DFT results

Task: estimate the DFT-r2SCAN result for a P interstitial in α-quartz SiO2 (in the energetically most favorable arrangement on its migration route) (remark: a rival form or path lies close; not checked against measurements).
Answer: lowest principal value of the elastic dipole (positive if it expands the crystal) (charge -1, Fermi level at the valence band top) 2.9 eV, middle principal value of the elastic dipole (positive if it expands the crystal) (charge -1, Fermi level at the valence band top) 11.2 eV and highest principal value of the elastic dipole (positive if it expands the crystal) (charge -1, Fermi level at the valence band top) 15.4 eV

Q: What does DFT-HSE06 give for a missing O atom complexed with Sn replacing Hf in monoclinic HfO2 (lowest-energy structure taken separately for each charge) (remark: not checked against measurements)?
A: The lowest principal value of the elastic dipole (positive if it expands the crystal) (charge +2, Fermi level at the valence band top) is -5.8 eV, the middle principal value of the elastic dipole (positive if it expands the crystal) (charge +2, Fermi level at the valence band top) is 2.6 eV and the highest principal value of the elastic dipole (positive if it expands the crystal) (charge +2, Fermi level at the valence band top) is 4.5 eV.

Q: What does DFT-r2SCAN give for an O interstitial complexed with a H interstitial in InGaZnO4 (P2/m, No. 10) (cation-ordered phase, lowest-total-energy configuration at each defect charge) (remark: not checked against measurements)?
A: The lowest principal value of the elastic dipole (positive if it expands the crystal) (charge +1, Fermi level at the valence band top) is 9.7 eV, the middle principal value of the elastic dipole (positive if it expands the crystal) (charge +1, Fermi level at the valence band top) is 15.1 eV and the highest principal value of the elastic dipole (positive if it expands the crystal) (charge +1, Fermi level at the valence band top) is 23.2 eV.

Q: What does DD-r2SCAN give for a C interstitial complexed with C at a substitutional site in Si (lowest-energy structure taken separately for each charge) (remark: the spin is unsure)?
A: The lowest principal value of the elastic dipole (positive if it expands the crystal) (charge 0) is -9.2 eV, the middle principal value of the elastic dipole (positive if it expands the crystal) (charge 0) is -9.2 eV and the highest principal value of the elastic dipole (positive if it expands the crystal) (charge 0) is 6.0 eV.

Task: estimate the DD-r2SCAN result for a missing C atom complexed with As replacing Si in 4H-SiC (lowest-energy structure taken separately for each charge) (remark: not checked against measurements).
Answer: lowest principal value of the elastic dipole (positive if it expands the crystal) (charge +1, Fermi level at the valence band top) -4.7 eV, middle principal value of the elastic dipole (positive if it expands the crystal) (charge +1, Fermi level at the valence band top) -4.7 eV and highest principal value of the elastic dipole (positive if it expands the crystal) (charge +1, Fermi level at the valence band top) 15.3 eV

Q: What does DFT-r2SCAN give for Tc replacing Al in AlN (lowest-energy structure taken separately for each charge) (remark: not checked against measurements)?
A: The lowest principal value of the elastic dipole (positive if it expands the crystal) (charge 0) is 1.3 eV, the middle principal value of the elastic dipole (positive if it expands the crystal) (charge 0) is 8.2 eV and the highest principal value of the elastic dipole (positive if it expands the crystal) (charge 0) is 8.2 eV.

Q: What does DFT-r2SCAN give for a N interstitial complexed with B replacing Ga in GaN (lowest-energy structure taken separately for each charge) (remark: not checked against measurements)?
A: The lowest principal value of the elastic dipole (positive if it expands the crystal) (charge 0) is -9.9 eV, the middle principal value of the elastic dipole (positive if it expands the crystal) (charge 0) is -7.1 eV and the highest principal value of the elastic dipole (positive if it expands the crystal) (charge 0) is 12.0 eV.

Task: estimate the DFT-HSE06 result for Se on N's site in beta-Si3N4 (P63/m) (in its lowest form at each charge) (remark: a doubtful state; not checked against measurements).
Answer: lowest principal value of the elastic dipole (positive if it expands the crystal) (charge -1, Fermi level at the valence band top) 10.0 eV, middle principal value of the elastic dipole (positive if it expands the crystal) (charge -1, Fermi level at the valence band top) 20.4 eV and highest principal value of the elastic dipole (positive if it expands the crystal) (charge -1, Fermi level at the valence band top) 30.2 eV

Q: What does DFT-HSE06 give for a Li interstitial complexed with C replacing O in β-Ga2O3 (lowest-energy structure taken separately for each charge) (remark: not checked against measurements)?
A: The lowest principal value of the elastic dipole (positive if it expands the crystal) (charge -1, Fermi level at the valence band top) is 12.1 eV, the middle principal value of the elastic dipole (positive if it expands the crystal) (charge -1, Fermi level at the valence band top) is 12.6 eV and the highest principal value of the elastic dipole (positive if it expands the crystal) (charge -1, Fermi level at the valence band top) is 22.1 eV.

Task: estimate the DFT-HSE06 result for a Pd interstitial in alpha-Al2O3 (R-3c, No. 167) (in the energetically most favorable arrangement on its migration route) (remark: not checked against measurements).
Answer: lowest principal value of the elastic dipole (positive if it expands the crystal) (charge 0) 24.1 eV, middle principal value of the elastic dipole (positive if it expands the crystal) (charge 0) 29.8 eV and highest principal value of the elastic dipole (positive if it expands the crystal) (charge 0) 34.9 eV

Task: estimate the DFT-r2SCAN result for Si on Zr's site next to interstitial O in monoclinic ZrO2 (P21/c) (in its lowest form at each charge) (remark: not checked against measurements).
Answer: lowest principal value of the elastic dipole (positive if it expands the crystal) (charge 0) -8.2 eV, middle principal value of the elastic dipole (positive if it expands the crystal) (charge 0) 0.1 eV and highest principal value of the elastic dipole (positive if it expands the crystal) (charge 0) 5.2 eV

Task: estimate the DFT-HSE06 result for Cr on La's site in hexagonal La2O3 (P-3m1) (in its lowest form at each charge) (remark: the supercell may bias an open shell's anisotropy; not checked against measurements).
Answer: lowest principal value of the elastic dipole (positive if it expands the crystal) (charge 0) -8.8 eV, middle principal value of the elastic dipole (positive if it expands the crystal) (charge 0) -5.8 eV and highest principal value of the elastic dipole (positive if it expands the crystal) (charge 0) 0.9 eV

Q: What does DD-r2SCAN give for an As-vacancy complex in C (Fd-3m, No. 227) (lowest-energy structure taken separately for each charge)?
A: The lowest principal value of the elastic dipole (positive if it expands the crystal) (charge -1, Fermi level at the valence band top) is -20.7 eV, the middle principal value of the elastic dipole (positive if it expands the crystal) (charge -1, Fermi level at the valence band top) is 32.1 eV and the highest principal value of the elastic dipole (positive if it expands the crystal) (charge -1, Fermi level at the valence band top) is 32.1 eV.